Calculated properties

At the DFT-PBEsol level, Ni7Si4 (P-6m2) (+3% biaxial strain in the (0001) plane) shows an average DOS within approximately ±0.4 eV of the Fermi level of 0.517 states/eV per atom, an energy relative to the unstrained structure of 28.10 meV atom⁻¹ and an average in-plane stress (tensile positive) of 12.98 GPa.

According to DFT-PBEsol, Hf3ZrTi2N6 (P-1, #2) (remark: doubtful: it relaxed to a cell whose proportions differ from the given one's by over 8%) has an average DOS within approximately ±0.4 eV of the Fermi level of 0.359 states/eV per atom, a Hill-averaged shear modulus GH of 171.7 GPa, a Hill Young's modulus EH of 426.5 GPa, a Voigt-Reuss-Hill Poisson ratio ν_VRH of 0.242, a longitudinal sound velocity vl (polycrystalline) of 6.997 km/s and a speed of sound (shear waves, polycrystal) of 4.082 km/s.

According to DFT-PBE, orthorhombic molybdenum hemicarbide (+3% uniaxial deformation along [100], cell otherwise fixed) has an average DOS within approximately ±0.4 eV of the Fermi level of 0.632 states/eV per atom, an energy relative to the unstrained structure of 13.90 meV atom⁻¹ and a σ_uniaxial (tensile > 0) of 12.20 GPa.

According to DFT (LDA), Ti4SSe7 (P3m1, #156) (lattice fixed to that of Mo4SSe7) has an average DOS within approximately ±0.4 eV of the Fermi level of 0.501 states/eV per atom.

At the GFN1-xTB (tight binding) level, TaPt4S10 (C2/m, #12) shows an average DOS within approximately ±0.4 eV of the Fermi level of 0.264 states/eV per atom.

According to DFT-PBE, TaNbV2N4 (Pm, #6) (uniaxially strained by -0.75% along [100]) has an average DOS within approximately ±0.4 eV of the Fermi level of 0.172 states/eV per atom, an energy relative to the unstrained structure of 1.025 meV atom⁻¹ and a σ_uniaxial (tensile > 0) of -4.262 GPa.

At the AM05 level, elemental barium (Ba) (P6/mmm, #191) shows an average DOS within approximately ±0.4 eV of the Fermi level of 1.640 states/eV per atom.

According to DFT-PBEsol, PdAs2 (Pa-3) has an average DOS within approximately ±0.4 eV of the Fermi level of 0.247 states/eV per atom.

According to DFT-PBE, HfMo2N3 (C2/m, #12) (uniaxially strained by -0.8% along [010]) has an average DOS within approximately ±0.4 eV of the Fermi level of 0.370 states/eV per atom, an energy relative to the unstrained structure of 0.949 meV atom⁻¹ and a σ_uniaxial (tensile > 0) of -3.058 GPa.

At the rev-vdW-DF2 level, SnW2MoS8 (P3m1, #156) (-3% uniaxial deformation along [11-20], cell otherwise fixed) shows an average DOS within approximately ±0.4 eV of the Fermi level of 0.089 states/eV per atom.

According to DFT-PBE, CrMoN2 (P3m1, #156) (-3% uniaxial deformation along [1-100], cell otherwise fixed) has an average DOS within approximately ±0.4 eV of the Fermi level of 0.533 states/eV per atom, an energy relative to the unstrained structure of 14.78 meV atom⁻¹ and a σ_uniaxial (tensile > 0) of -17.59 GPa.

According to DFT (LDA), WTi3O8 (Cm, #8) (ε_biax = -2.4% in the (001) plane, all other strains zero) has an average DOS within approximately ±0.4 eV of the Fermi level of 0.204 states/eV per atom, an energy relative to the unstrained structure of 20.43 meV atom⁻¹ and an average in-plane stress (tensile positive) of -12.39 GPa.

At the DFT (LDA) level, romarchite (tin(II) oxide) shows an average DOS within approximately ±0.4 eV of the Fermi level of 0.061 states/eV per atom.

According to AM05, Sr3LaTaAl3O12 (Amm2) (+1.6% uniaxial strain along [100]) has an average DOS within approximately ±0.4 eV of the Fermi level of 0.251 states/eV per atom.

At the revPBE level, ZrNbCN (P4mm) (+3% uniaxial strain along [001]) shows an average DOS within approximately ±0.4 eV of the Fermi level of 0.388 states/eV per atom.

According to DFT-PBEsol, Mn2CoNiP2 (Pmn2_1, #31) (ε_biax = +4.5% in the (001) plane, all other strains zero) has an average DOS within approximately ±0.4 eV of the Fermi level of 0.619 states/eV per atom, a spin polarization around the Fermi energy of -37.41 %, a maximum local spin moment of 2.651 μ_B, an energy relative to the unstrained structure of 55.95 meV atom⁻¹ and an average in-plane stress (tensile positive) of 16.73 GPa.

At the GFN1-xTB (tight binding) level, TaSi5C6 (P3m1, #156) ((0001)-plane biaxial strain: +1%) shows an average DOS within approximately ±0.4 eV of the Fermi level of 0.222 states/eV per atom, an energy relative to the unstrained structure of 3.089 meV atom⁻¹ and an average in-plane stress (tensile positive) of 4.210 GPa.

At the vdW-DF-cx level, Pb2SnNb3O9 (P-3m1) (+2% uniaxial strain along [11-20]) shows an average DOS within approximately ±0.4 eV of the Fermi level of 0.344 states/eV per atom.

According to DFT-PBEsol, SrIrCd4 (Pmma, #51) (ε_biax = +3% in the (001) plane, all other strains zero) has an average DOS within approximately ±0.4 eV of the Fermi level of 0.459 states/eV per atom, an energy relative to the unstrained structure of 14.71 meV atom⁻¹ and an average in-plane stress (tensile positive) of 3.279 GPa.

At the DFT-PBEsol level, Ba2FeNbO6 (P4/mmm) (no spin) (remark: doubtful) shows an average DOS within approximately ±0.4 eV of the Fermi level of 0.554 states/eV per atom.

According to PBE+D3(BJ), Bi7AsSe4 (P3m1) (+1.5% shear strain between [1-100] and [0001]) has an average DOS within approximately ±0.4 eV of the Fermi level of 0.390 states/eV per atom and a τ of 0.209 GPa.

At the WC level, rutile VO2 (P42/mnm) (no spin) shows an average DOS within approximately ±0.4 eV of the Fermi level of 0.791 states/eV per atom.

At the optB88-vdW level, Sn4SSe7 (P3m1, #156) (lattice fixed to that of Mo4SSe7) (remark: doubtful) shows an average DOS within approximately ±0.4 eV of the Fermi level of 0.653 states/eV per atom.

According to DFT-PBE, HfTi7Si8 (Pmmm, #47) (uniaxially strained by -1.6% along [010]) has an average DOS within approximately ±0.4 eV of the Fermi level of 0.592 states/eV per atom.